DFT results

Σ57 (871)[-111] symmetric tilt grain boundary in bcc Ta; r²SCAN; nearest-neighbor Ta-Ta distance (shortest) 2.61 Å
Ta in bcc Mo (at the Σ13 (431)[-111] STGB), sitting substitutionally on Mo positions, solute excess counted as 3.95 solute atoms per nm²; r²SCAN; nearest-neighbor Ta-Ta distance (shortest) 2.73 Å; minimum Ta-Mo internuclear distance 2.76 Å; QTAIM (Bader) atomic charge of the Ta solute 0.57 e; grain boundary expansion relative to the clean boundary, measured along the boundary normal 0.03 Å